Simulation summary

With r2SCAN, we obtain for KVO(BO3) (P-6, hexagonal) a calculated band-gap energy of 0.00 eV. With r2SCAN, we obtain for NaBO2 (Pna21, orthorhombic) a calculated density of 3.21 g/cm^3, an energy above the lowest-energy combination of other phases of 91 meV atom⁻¹ and an atomization energy per atom of 5.58 eV per atom. In experiments on NaBO2 (hexagonal, R-3c), the density is 2.464 g/cm³. Calculations on Li2SiF6 (P-31m, trigonal) with HSE06 yield an average volume per atom of 9.2 Å³ per atom. With r²SCAN+rVV10, we obtain for Ba4MgHgP4 (Cm, monoclinic) a calculated density of 4.93 g/cm^3, an energy above the lowest-energy combination of other phases of 18 meV atom⁻¹ and an atomization energy per atom of 3.67 eV per atom.